Simulation summary

- Ni12SnB5 (space group Immm): r²SCAN real part of the dielectric function at 633 nm -6.7, imaginary part of the dielectric function at 633 nm 20
- P2 Pt3 S8 (space group P-3m1, trigonal): HSE calculated minimum vertical gap between the valence and conduction bands 2.93 eV, calculated band-gap energy (incl. SOC) 2.58 eV, calculated spin-orbit-corrected direct band-gap energy 2.62 eV